Q: What does HSE06-D3(BJ) on r2SCAN+rVV10 geometries give for an antiparallel bilayer of InSe in AbbA AccA stacking (stacking listed bottom to top, anions in uppercase) (remark: not checked against measurements; sensitive to the layer spacing, which this method didn't relax)?
A: The energy relative to AbbA BaaB stacking is 129.90 meV per unit cell.

Task: estimate the optB86b-vdW result for a bilayer of GaSe-type In2SSe (Se-In-In-S from the bottom) on InSe in AbbA CbbC stacking (stacking sequence read from the bottom up, capital letters denote anions, lattice-matched by strain) (remark: not checked against measurements; sensitive to the choice of valence shells).
Answer: energy relative to AbbA BaaB stacking -5.32 meV per unit cell and vertical separation between the closest atomic planes of neighboring layers 2.985 Å